Crystal & System & Functional & Remark & Adsorbate binding energy (negative = attractive) [eV] \\
\hline
O3 adsorbed on Ru(0001) precovered with 1.3 cod per nm² & 1.59 nm² cell, cod: 1,5-cyclooctadiene & optB88-vdW//rev-vdW-DF2 & the same calculation in rev-vdW-DF2 missed its lab check on clean surfaces; includes a transfer of charge that depends on the cell, and is probably overstated; an adsorbed state may be short-lived; only a state on top of the layer, and a chemisorbed one may have been missed; it may split as it lands & -1.07 \\